Simulation summary

[DFT (r2SCAN)] Sc2MoO6 in P42/mnm: direction-averaged hole mass m_h (harmonic mean) = 2.212 m_0
[PET-OMAD-S (machine-learned potential)] NbNa₃Se₄ in No. 217: ΔE_f = -0.92 eV atom⁻¹
[OFR2] Nb₂TaSi₆ in No. 21: computed VBM–CBM gap = 0.00 eV
[DFT (PBEsol)] PtCu4 in I4/mmm, (110) surface, 3.9 Å film: E_surf = 1.96 J m⁻²